First-principles data

Task: estimate the WC result for tetragonal Co2Cu4PdPt (P4mm, no. 99) ((001) biaxial strain, ε = +1.5%).
Answer: net magnetic moment μ 0.51 μB/atom

Task: estimate the PBE+rVV10L result for orthorhombic N2OTi2 (Cmc21, no. 36).
Answer: heat of formation -1.86 eV atom⁻¹

Task: estimate the DFT-r2SCAN result for monoclinic AgAuPd4Sn4 (Pm, no. 6) (remark: doubtful: it includes the strain energy of another functional's geometry).
Answer: heat of formation -0.35 eV atom⁻¹

Task: estimate the DFT-PBEsol result for orthorhombic ordered Hf0.5Ti1.5CN (Pmm2, no. 25) (+1.5% uniaxial strain parallel to [010]).
Answer: volume per atom 10.3 Å³/atom

Q: What does HSE06@PBE give for orthorhombic AgF4Sb (Cmmm, no. 65)?
A: The calculated band gap Eg is 2.82 eV.

Task: estimate the DFT-PBEsol result for tetragonal AgTa (P4/nmm, no. 129).
Answer: volume per atom 17.3 Å³/atom

Task: estimate the DFT (LDA) result for VMo3Ge4Si4 (Imm2) (+2.4% biaxial strain in the (001) plane, other dimensions held).
Answer: DOS within ~0.4 eV of EF 0.321 states/eV per atom

Q: What does PET-MAD-S 1.6 (machine-learned potential) give for CsCl-type BrCs (Pm-3m, no. 221) (at 1.5 GPa)?
A: The volume per atom is 37.0 Å³/atom.